DFT results

Calculations on a neutral mercury monovacancy (site 3 of 3) in Cd₃Hg₃Se₂Te₄ (P3m1, no. 156) (36 atoms per supercell, pure elements as reference) with SevenNet-0 (machine-learned potential) yield a defect formation energy of 0.98 eV.
With PBE, we obtain for the (010) surface of NbW2Mo3 (Amm2) (6.8 Å film) a work function of 4.67 eV.
With HSE06, we obtain for ordered AlTe₀.₅Se₀.₅ (P3m1, no. 156) a calculated widest gap near the Fermi level of 1.678 eV and a calculated gap between filled and empty levels of 1.678 eV.
Calculations on a neutral Te vacancy (site 6 of 7) in GeBiSb3Te7 (P3m1) (36-atom cell) with rev-vdW-DF2 yield a mean outward shift of the defect site's first shell of neighbours of -0.158 Å and a largest shift of a host atom of 0.389 Å.
With PBEsol, we obtain for substitutional bismuth on the tin site in zinc metastannate (ZnSnO₃) (C2/m, no. 12) (sublattice concentration 1/6) (remark: doubtful) a net spin moment of the cell of 0.395 μB and a largest spin moment on one atom of 0.068 μB.
With LDA, we obtain for the (001) surface of HfZr2N3 (I4/mmm) (20.6 Å film) a work function of 2.52 eV.
Calculations on CoNi₃Ge₂Si₂ (Pm, no. 6) with PET-OMat-S (machine-learned potential) yield an energy of formation of -0.38 eV per atom.
Calculations on Mg2Hg2ZnTe5 (Cm) with WC yield a calculated smallest direct gap of 0.637 eV.